Calculated properties

We ran DFT-PBEsol on cobalt nickel arsenide (Co₂Ni₉As) (P4/mmm, No. 123) (under biaxial strain of -2.4% in the (001) plane) and found that its D(E) averaged from about 0.4 eV below to about 0.4 eV above E_F is 1.258 states/eV per atom, its spin polarization ratio near the Fermi energy is -56.98 %, its maximum atom-resolved spin moment is 1.687 Bohr magnetons, its total energy per atom referenced to zero strain is 12.45 meV per atom and its ⟨σ_∥⟩ (tension positive) is -8.235 GPa. We ran DFT (r2SCAN) on the Ti-Nb-Cu-Al compound Ti₂NbCu₆Al₃ (P4/mmm, No. 123) (under biaxial strain of -1% in the (001) plane) and found that its D(E) averaged from about 0.4 eV below to about 0.4 eV above E_F is 0.473 states/eV per atom, its spin polarization ratio near the Fermi energy is 9.48 % and its maximum atom-resolved spin moment is 0.763 Bohr magnetons. When Mn4Pd8MgZnBi2 (C2/m) is calculated with DFT-PBEsol, the D(E) averaged from about 0.4 eV below to about 0.4 eV above E_F is 0.440 states/eV per atom, the spin polarization ratio near the Fermi energy is -12.79 %, the isotropic shear modulus μ (Hill approximation) is 25.92 GPa, the modulus of elasticity (Hill average) is 72.83 GPa, the maximum atom-resolved spin moment is 3.956 Bohr magnetons and the Poisson's ratio (Hill) is 0.405. When lutetium manganese selenide (LuMn₆Se₈) (Fm3̄m, No. 225) (+2% uniaxial deformation along [111], cell otherwise fixed) is calculated with DFT (r2SCAN) (remark: not the ground state), the D(E) averaged from about 0.4 eV below to about 0.4 eV above E_F is 0.211 states/eV per atom, the spin polarization ratio near the Fermi energy is 54.23 %, the maximum atom-resolved spin moment is 4.494 Bohr magnetons, the total energy per atom referenced to zero strain is 2.037 meV per atom and the axial stress under uniaxial loading (tensile positive) is 1.059 GPa. We ran hybrid DFT (HSE06) on CoRuCu10 (Cm) (Cm order) and found that its D(E) averaged from about 0.4 eV below to about 0.4 eV above E_F is 0.339 states/eV per atom, its spin polarization ratio near the Fermi energy is -13.45 % and its maximum atom-resolved spin moment is 2.020 Bohr magnetons. We ran DFT (r2SCAN) on the Rh-Co-Ni compound RhCo₃Ni (Imm2, No. 44) and found that its D(E) averaged from about 0.4 eV below to about 0.4 eV above E_F is 1.052 states/eV per atom and its maximum atom-resolved spin moment is 1.946 Bohr magnetons. When VMo₃Se₆Te₂ (P3m1, No. 156) is calculated with r²SCAN+D3(BJ), the D(E) averaged from about 0.4 eV below to about 0.4 eV above E_F is 0.122 states/eV per atom, the spin polarization ratio near the Fermi energy is -20.05 % and the maximum atom-resolved spin moment is 1.063 Bohr magnetons. When ordered Hf₀.₇₅Ti₀.₂₅Se₁.₇₅Te₀.₂₅ (P3m1, No. 156) is calculated with r²SCAN+rVV10, the D(E) averaged from about 0.4 eV below to about 0.4 eV above E_F is 0.193 states/eV per atom. We ran SOGGA11 on Cu2GaMnSe4 (Fmm2) and found that its D(E) averaged from about 0.4 eV below to about 0.4 eV above E_F is 0.363 states/eV per atom, its spin polarization ratio near the Fermi energy is 66.04 % and its maximum atom-resolved spin moment is 3.858 Bohr magnetons. When vanadium manganese selenide (VMnSe₅) (P2₁/m, No. 11) (in the NbMnSe₅ lattice) is calculated with hybrid DFT (HSE06), the D(E) averaged from about 0.4 eV below to about 0.4 eV above E_F is 0.181 states/eV per atom, the spin polarization ratio near the Fermi energy is 88.01 % and the maximum atom-resolved spin moment is 3.781 Bohr magnetons. We ran DFT-PBEsol on the Y-Zn-Ga compound Y₃ZnGa₂ (P4/mmm, No. 123) and found that its D(E) averaged from about 0.4 eV below to about 0.4 eV above E_F is 0.580 states/eV per atom. We ran WC on ordered Ta₀.₅Nb₀.₅O₂ (Pmn2₁, No. 31) (at 20 GPa) and found that its D(E) averaged from about 0.4 eV below to about 0.4 eV above E_F is 0.367 states/eV per atom.